PET-MAD-S 1.6 (machine-learned potential) run on cubic Rb2AgLuF6 (space group Fm-3m, No. 225) finished: ΔH_f = -3.21 eV atom⁻¹
DFT (PBEsol) run on rhombohedral Pb5SnZnSe7 (space group R3m, No. 160) finished: mean atomic volume = 26.5 A^3/atom
PBEsol+DMFT run on cubic TiIr5 (space group F-43m, No. 216), on the lattice of TiCo5 finished: largest lasting magnetic moment of any d shell in the paramagnetic regime = 0.076 μ_B, max. instantaneous d moment = 1.604 μ_B, quasiparticle mass enhancement 1/Z = 1.014
HSE06 hybrid DFT run on In6CN2 (space group C2/m), on the lattice of Sc6CN2 finished: DOS near E_F (about ±0.2 eV) = 0.196 states/eV per atom
DFT (PBEsol) run on tetragonal Fe4Ni5 (space group I4/m, No. 87), at 10 GPa finished: calculated bandgap energy = 0.00 eV
DFT (PBEsol) run on hexagonal TiS (space group P-6m2, No. 187) finished: elastic Debye temperature θ_D = 666.6 K
r2SCAN meta-GGA run on tetragonal BaCdAsF (space group P4/nmm, No. 129), +0.75% uniaxial strain along [001] finished: calculated bandgap energy = 1.35 eV
rev-vdW-DF2 run on trigonal Sn3SeTe2 (space group P-3m1, No. 164), on the lattice of Ge3SeTe2 (remark: doubtful: differences from other cells or methods may come from unequal k-meshes, smearings or other settings) finished: compression modulus = 86 GPa
HSE06 hybrid DFT run on trigonal HfTi5C4 (space group P3m1, No. 156), at 8 GPa finished: calculated bandgap energy = 0.00 eV
HSE06 hybrid DFT run on triclinic Be2SnGePAs3 (space group P1, No. 1) finished: mean atomic volume = 20.2 A^3/atom
LAK run on cubic GaFe (space group Pm-3m, No. 221) (remark: doubtful: it relaxed to a cell whose proportions differ from the given one's by over 8%) finished: ΔH_f = 0.13 eV atom⁻¹
r2SCAN meta-GGA run on TiNbMoCu (space group Pmmm), +0.5% biaxial strain in the (001) plane finished: mean atomic volume = 15.6 A^3/atom